Simulation summary

| Formula | Case | Method | Remark | Result |
|---|---|---|---|---|
| zinc telluride (001)/ruthenium aluminide interface | - | r2SCAN with HSE06 band edges | this method failed a lab check: a barrier's change between two contacts on one III–V crystal; this method failed a lab check: a barrier's change between two nitrides or other such compounds on Si or Ge | n-type SBH 1.37 eV; p-type SBH 0.59 eV |
| lithium niobate-structured lithium tantalate (112̄0) with a vanadium(110) overlayer | - | r2SCAN+rVV10 with HSE06 band edges | - | n-type SBH 1.02 eV |
| aluminum arsenide (110)/VPd₂ interface | - | r2SCAN with HSE06 band edges | this method failed its lab check | n-type SBH 0.99 eV; p-type SBH 1.00 eV |
| I41/amd Sn(101) on Pm-3m K3AuO(110) | - | r2SCAN+rVV10 with HSE06 band edges | this method failed a lab check: a barrier's change between two metals on one substrate | n-type SBH 0.04 eV; p-type SBH 1.37 eV |
| gallium phosphide (110)/iridium interface | - | r2SCAN with HSE06 band edges | this method failed a lab check: a barrier's change between two contacts on one III–V crystal; this method failed a lab check: a barrier's change between two nitrides or other such compounds on Si or Ge | n-type SBH 1.24 eV; p-type SBH 1.00 eV |
| germanium(110)/Zr₂Cu interface | - | r2SCAN with HSE06 band edges | this method failed its lab check | n-type SBH 0.53 eV; p-type SBH 0.12 eV |
| gallium antimonide (001)/platinum monogermanide interface | - | r2SCAN with HSE06 band edges | this method failed a lab check: a barrier's change between two contacts on one III–V crystal; this method failed a lab check: a barrier's change between two nitrides or other such compounds on Si or Ge | n-type SBH 0.46 eV; p-type SBH 0.08 eV |
| IrSi(001)/Si(111) interface with B substituted for Si | 1.3×10¹⁴ per cm² | hybrid DFT (HSE06) | another sort of site lies lower; the Fermi level reaches a band edge; an idealized interface; the same calculation in r2SCAN failed its lab check | Schottky barrier height for electrons 1.14 eV; barrier height for hole injection from the contact 0.01 eV |
| TbMg(111) deposited on zinc metavanadate (201) | - | r2SCAN+rVV10 with HSE06 band edges | this method failed a lab check: a barrier's change between two metals on one substrate; 4f levels left out | n-type SBH 0.35 eV; p-type SBH 3.24 eV |
| P4/mmm Ba2Nb5O9(001) on Cmcm InPO4(112) | - | r2SCAN+rVV10 with HSE06 band edges | this method failed a lab check: a barrier's change between two metals on one substrate | n-type SBH 0.16 eV; p-type SBH 4.36 eV |
| 1L molybdenum ditelluride contacted by Nb₂CS₂ | - | r2SCAN+rVV10 with HSE06 band edges | this method failed a lab check: a barrier's change between two contacts, against spectra | n-type SBH 1.377 eV; p-type SBH -0.001 eV |
| Sb in place of Ge at the interface of PtGe2(100) on Ge(001) | 1.55×10¹⁴ per cm² | DFT (r2SCAN) | the Fermi level reaches a band edge; a lone dopant may differ; an idealized interface; this method failed its lab check | Schottky barrier height for electrons 0.38 eV; barrier height for hole injection from the contact -0.03 eV |
| ScSi on Cd2SeTe(110) | - | r2SCAN with HSE06 band edges | this method failed a lab check: a barrier's change between two contacts on one III–V crystal; this method failed a lab check: a barrier's change between two nitrides or other such compounds on Si or Ge | n-type SBH 0.09 eV; p-type SBH 1.00 eV |
| NbRh3 on β-Ga2O3(100) | - | r2SCAN with HSE06 band edges | this method failed its lab check | n-type SBH 0.69 eV; p-type SBH 3.49 eV |
| diamond(110)/niobium interface | - | r2SCAN with HSE06 band edges | this method failed its lab check | n-type SBH 4.32 eV; p-type SBH 0.98 eV |
| H-terminated diamond(111)/zinc interface | - | r2SCAN with HSE06 band edges | this method failed its lab check | n-type SBH 4.78 eV; p-type SBH 0.52 eV |
| Os on 3C-SiC(110) | - | r2SCAN with HSE06 band edges | this method failed its lab check | n-type SBH 0.79 eV; p-type SBH 1.43 eV |
| M′-fergusonite-structured yttrium tantalate (1̄11) with a silver(001) overlayer | - | r2SCAN+rVV10 with HSE06 band edges | - | n-type SBH 1.69 eV |
| Ti₃AlC(110) deposited on orthorhombic calcium stannate (010) | - | r2SCAN+rVV10 with HSE06 band edges | this method failed a lab check: a barrier's change between two metals on one substrate | n-type SBH 0.44 eV; p-type SBH 3.76 eV |
| Pnma ZrGe(001) on P63mc BeO(10-10) | - | r2SCAN+rVV10 with HSE06 band edges | this method failed a lab check: a barrier's change between two metals on one substrate | n-type SBH 4.35 eV; p-type SBH 5.24 eV |
| 4H-SiC(0001̄)/Ta₃Sn interface | - | r2SCAN with HSE06 band edges | this method failed its lab check | n-type SBH 1.77 eV; p-type SBH 1.37 eV |
| hexagonal carbon(0001) deposited on cadmium telluride (110) | - | r2SCAN+rVV10 with HSE06 band edges | this method failed a lab check: a barrier's change between two metals on one substrate | n-type SBH 0.43 eV; p-type SBH 0.86 eV |
| amorphous Zr₀.₉Ga₀.₁O₁.₉₅/gallium nitride interface | - | r2SCAN with hybrid band edges | a learned potential made the glass; this method failed a lab check: barrier for electrons | barrier height for electrons going from the semiconductor to the insulator 1.429 eV |
| V₃Sn(100) deposited on magnesium bismuthate (100) | - | r2SCAN+rVV10 with HSE06 band edges | this method failed a lab check: a barrier's change between two metals on one substrate | n-type SBH -1.13 eV; p-type SBH 2.20 eV |